DFT results

the reaction CCHCCO* → CCHC* + CO* on Ru(10-11) by harmonic transition-state theory on r2SCAN+rVV10//rev-vdW-DF2 (remark: the same calculation in rev-vdW-DF2 missed its lab check on barriers) → decadic logarithm of the forward rate coefficient in s⁻¹ at 200 °C 9.5, decadic logarithm of the forward rate coefficient in s⁻¹ at 300 °C 10.2, decadic logarithm of the forward rate coefficient in s⁻¹ at 400 °C 10.6, log10 of the reverse rate coefficient in s⁻¹ per surface site at 300 °C, for unit coverages of the reacting species 1.2
adsorbate reaction BCl* + H* ⟶ HCl* + B* on the (110) surface of molybdenum by harmonic transition-state theory on r2SCAN+rVV10//rev-vdW-DF2 (remark: the same calculation in rev-vdW-DF2 missed its lab check on barriers; probably too high; only an estimate, as no saddle converged) → common logarithm of the rate constant of the forward reaction in s⁻¹ per site, at 200 °C and unit coverages -8.0, common logarithm of the rate constant of the forward reaction in s⁻¹ per site, at 300 °C and unit coverages -4.0, common logarithm of the rate constant of the forward reaction in s⁻¹ per site, at 400 °C and unit coverages -1.2, log10 of the reverse rate coefficient in s⁻¹ per surface site at 300 °C, for unit coverages of the reacting species 11.2